First-principles data

With r2SCAN, we obtain for trigonal NaLi3Hf2N4 (P3m1, no. 156) a magnetization M of 0.0 μB per atom.